Calculated properties

A Zn atom (neighbours O at 1.86, 1.88 and 2.00 Å; nearest metal In at 2.82 Å; 4.59 Å from the defect) at an O vacancy holding one H (charge 0; as H on metal; the missing O was bonded to 1 In and 2 Ga; nearest metals Ga at 1.7 Å, Ga at 1.7 Å, Zn at 2.9 Å, In at 3.4 Å and Zn at 3.5 Å) in melt-quenched amorphous InGaZnO4 (quench rate 270 K/ps) was studied in HSE06 on r2SCAN geometries (remark: a learned potential made the glass; this form is never the stable one in HSE06), where its s-projected atomic spin population (PAW sphere) equals 0.023 electrons, its α minus β p-electron population in the atom's PAW sphere equals 0.044 electrons and its local d spin magnetization in the PAW sphere equals 0.018 electrons.

An In atom (neighbours O at 2.04, 2.08, 2.12, 2.25 and 2.25 Å; nearest metal Zn at 3.03 Å; 4.82 Å from the defect) at an O vacancy holding one H (charge 0; as H on metal; the missing O was bonded to 2 In and 2 Zn; nearest metals In at 1.6 Å, In at 2.1 Å, Zn at 2.3 Å, Zn at 3.1 Å and Zn at 3.5 Å) in amorphous In-Ga-Zn oxide (In:Ga:Zn = 5:1:6) was studied in HSE06 on r2SCAN geometries (remark: a learned potential made the glass; it may ionize in a larger cell; this form is never the stable one in HSE06), where its s-projected atomic spin population (PAW sphere) equals 0.003 electrons, its α minus β p-electron population in the atom's PAW sphere equals 0.002 electrons and its local d spin magnetization in the PAW sphere equals 0.000 electrons.

An In atom (neighbours O at 2.13, 2.16, 2.20, 2.21, 2.21 and 2.25 Å; nearest metal Zn at 3.03 Å; 6.15 Å from the defect) at an O vacancy holding one H (charge 0; as H on metal; the missing O was bonded to 1 In and 2 Ga; nearest metals Ga at 1.7 Å, Ga at 2.1 Å, In at 3.0 Å, Ga at 3.2 Å and Ga at 3.3 Å) in amorphous In-Ga-Zn-O (In:Ga:Zn = 1:4:1) was studied in HSE06 on r2SCAN geometries (remark: a learned potential made the glass; it may ionize in a larger cell; this form is never the stable one in HSE06), where its s-projected atomic spin population (PAW sphere) equals 0.003 electrons, its α minus β p-electron population in the atom's PAW sphere equals 0.001 electrons and its local d spin magnetization in the PAW sphere equals 0.000 electrons.

Within LAK on r2SCAN geometries, a Zn atom (neighbours O at 1.87 and 1.88 Å; nearest metal Zn at 2.59 Å; 2.51 Å from the defect) at an O vacancy holding one H (charge 0; as H on metal; the missing O was bonded to 1 Ga and 3 Zn; nearest metals Ga at 2.0 Å, Zn at 2.0 Å, Zn at 2.5 Å, Zn at 2.5 Å and Zn at 2.8 Å) in amorphous Ga-Zn mixed oxide with a molar Ga-to-Zn ratio of 1:2 (remark: a learned potential made the glass; this form is never the stable one in HSE06) is found to have a s-projected atomic spin population (PAW sphere) of 0.071 electrons, an α minus β p-electron population in the atom's PAW sphere of 0.064 electrons and a local d spin magnetization in the PAW sphere of 0.012 electrons.